ordered Mg0.5Cd0.5Te (space group #160) / r2SCAN meta-GGA / formation energy -0.8 eV per atom